With LDA (VWN), we obtain for WC-type NbN [P-6m2] a density of states within about 0.4 eV of the Fermi energy of 0.165 states/eV per atom.
With r2SCAN meta-GGA, we obtain for Cu substituting for Ag in AgS2 [Fmmm] (1 in 10) (remark: doubtful: it includes the strain energy of another functional's geometry) an energy of substitution of -0.22 eV.
Calculations on a neutral vacant selenium site (VSe) (site 1 of 5) in W$_3$NbS$_3$Se$_5$ [Pm] (24-atom cell) with rev-vdW-DF2 (remark: doubtful: the average over energy may be far from the value at the Fermi level itself, and can even change the other way) yield a density of states within about 0.4 eV of the Fermi energy of 0.182 states/eV per atom.
With r2SCAN meta-GGA, we obtain for Cr$_8$BC$_3$ [P422] a density of states within about 0.4 eV of the Fermi energy of 0.816 states/eV per atom and a mixing energy relative to Cr$_2$B and Cr$_2$C in the I4/mcm structure of 3.186 meV atom⁻¹.